Calculated properties

Q: What does DFT-PBEsol give for a neutral vacant La site in LaNi4Au (space group P-6m2, #187) (pure-element reservoirs, 36-atom supercell)?
A: The formation energy is 4.44 eV.

Q: What does DFT (LDA) give for a Sr2CdO3(10-10) slab (space group P-3m1, #164) (15.4 Å slab) (remark: doubtful: the cells may differ in a second way, such as a distortion that only some of them made, so their differences needn't come from the stated change)?
A: The ionization potential is 3.94 eV.

Q: What does DFT-HSE06 give for an orthorhombic GdVO3(001) slab (10.5 Å slab) (remark: not the ground state)?
A: The largest spin moment on one atom is 6.953 μB.

Q: What does DFT-r2SCAN give for PtPdNi2Si3Ge (space group Pm, #6)?
A: The density is 8.662 g/cm³, the mean distance to the nearest neighbour is 2.336 Å, the lattice constant a is 5.420 Å, the lattice constant b is 3.449 Å, the lattice constant c is 5.905 Å and the β of the conventional cell is 90.23 °.

Task: estimate the DFT-HSE06 result for MgCd5S4Te2 (space group P3m1, #156).
Answer: calculated widest gap near the Fermi level 0.790 eV and calculated gap between filled and empty levels 0.790 eV

Q: What does WC give for an ordered In0.5Al0.5P(110) slab (space group I-42d, #122) (6.0 Å slab) (remark: doubtful: it includes the strain energy of another functional's geometry)?
A: The surface energy is 0.92 J/m2.

Task: estimate the DFT-r2SCAN result for Li3MgW2Pd18 (space group I4mm).
Answer: density 10.95 g/cm³, mean distance to the nearest neighbour 2.707 Å, lattice constant a 5.506 Å, lattice constant c 23.28 Å, mean distance from Mg to its 12 nearest neighbours 2.777 Å and mean distance from Li to its 12 nearest neighbours 2.763 Å

Task: estimate the DFT (LDA) result for a (10-10) film of Ag5Al (thickness ≈ 9 Å, indexed as {11-20} in the underlying hexagonal cell).
Answer: work function 4.71 eV